First-principles data

Calculations on BaHfAs₂ in R-3m with PET-OMat-S (machine-learned potential) yield an elastic tensor component C44 of 51.80 GPa, a νH of 0.258, a longitudinal acoustic velocity (polycrystalline average) of 4.003 km/s, an isotropic aggregate VS of 2.288 km/s and a Debye temperature (elastic) of 252.4 K.